Calculated properties

1. Ru$_{3}$Os (P6$_{3}$/mmc): DFT (r2SCAN) net magnetic moment μ 0.00 μB/atom
2. LaTaON$_{2}$ (lanthanum tantalum oxynitride) (Fmmm): DFT (r2SCAN) net magnetic moment μ 0.00 μB/atom